Computed values

[DFT-HSE06] AuBiSe3Sr in P21/m, (010) surface, t_film = 12.2 Å: ionisation energy = 5.75 eV
[r2SCAN+rVV10] AgHS in Aem2, sheet, 4 layers: ionisation energy = 5.42 eV
[vdW-DF-cx] CdS2Zn in I-42d, (110) surface, t_film = 4.0 Å: ionisation energy = 6.02 eV
[DFT-r2SCAN] orthorhombic O3VY, (100) surface, t_film = 8.4 Å: ionisation energy = 3.61 eV
[HSE06+D3(BJ)] Ga5InS2Te4 in Cm, atomically thin sheet, 1-layer (remark: doubtful): ionisation energy = 5.80 eV
[DFT-HSE06] Ga2O7Si2 in P21/c, (010) surface, t_film = 14.1 Å: ionisation energy = 8.92 eV
[DFT-PBEsol] As2In3P in I-4m2, (100) surface, t_film = 6.4 Å: ionisation energy = 4.98 eV
[DFT-HSE06] AsIn3P2 in P63mc, (10-10) surface, t_film = 3.6 Å: ionisation energy = 5.58 eV
[HISS] BiTe4Tl5 in C2/m, (100) surface, t_film = 9.6 Å: ionisation energy = 4.10 eV
[DFT-PBEsol] GaInN5Sc3 in Imm2, (010) surface, t_film = 6.8 Å: ionisation energy = 4.11 eV
[r2SCAN+rVV10] laurionite-type HIOSr, (010) surface, t_film = 10.5 Å: ionisation energy = 5.50 eV
[r2SCAN+rVV10] alpha-cristobalite GeO2, (100) surface, t_film = 7.5 Å: ionisation energy = 7.67 eV
[DFT-PBEsol] CsPdRbSe2 in Imm2, (010) surface, t_film = 19.0 Å: ionisation energy = 3.91 eV
[rSCAN] Br3HgRb in C2/m, (110) surface, t_film = 8.3 Å: ionisation energy = 7.02 eV
[DFT (LDA)] S2Si, film, in (010) orientation,, about 12 Å thick, with tellurium in place of the outermost sulfur: ionisation energy = 5.59 eV
[DFT-HSE06] FeAlO4 in I41md, (110) surface, 8.7 Å film (remark: not the ground state): ionisation energy = 8.62 eV
[DFT-HSE06] O3Y2, film, in (001) orientation,, roughly 13 angstroms thick: ionisation energy = 4.73 eV
[DFT (LDA)] In4S2Se3Te in Pm, atomically thin sheet, 1-layer (remark: doubtful): ionisation energy = 5.79 eV
[r2SCAN+rVV10] CdFHO in Pmn21, (010) surface, t_film = 11.0 Å: ionisation energy = 7.19 eV
[DFT-HSE06] O4SbSc in P21/c, (001) surface, t_film = 5.3 Å: ionisation energy = 7.99 eV
[DFT-PBEsol] BiBrSr4Te2 in I4/mmm, (100) surface, t_film = 13.2 Å: ionisation energy = 3.70 eV
[r2SCAN+D3(BJ)] Hf2Se6Ti, atomically thin sheet: ionisation energy = 5.70 eV
[HISS] As2CsNaPt in Cmcm, (100) surface, t_film = 6.8 Å: ionisation energy = 2.28 eV
[DFT-r2SCAN] Al2GaPSb2 in Imm2, (100) surface, t_film = 4.2 Å: ionisation energy = 5.54 eV